| compound | theory | remark | migration energy of the Mo–vacancy pair on Rh sites along [310] [eV] | migration energy of the Mo–vacancy pair on Rh sites along [-130] [eV] | migration energy of the Mo interstitial or interstitialcy along [310] [eV] | migration energy of the Mo interstitial or interstitialcy along [-130] [eV] |
|---|---|---|---|---|---|---|
| Mo GB diffusion, Σ5 (001) twist boundary in fcc Rh | r²SCAN | this method missed its lab check | 0.92 | 0.95 | 0.86 | 0.86 |